Compound	Functional	Remark	200 °C forward rate constant, log10(k/s⁻¹)	300 °C forward rate constant, log10(k/s⁻¹)	400 °C forward rate constant, log10(k/s⁻¹)	log10 of the backward rate constant in site⁻¹ s⁻¹ at 300 °C and unit coverages
cyclo[CH2CH2CH2CH2CH2CH]* + * → cyclo[CH2CH2CH2CH2CHCH]* + H* over Ir(111)	harmonic transition-state theory on r²SCAN+rVV10//rev-vdW-DF2	the same calculation in rev-vdW-DF2 missed its lab check on barriers	8.0	9.0	9.7	5.8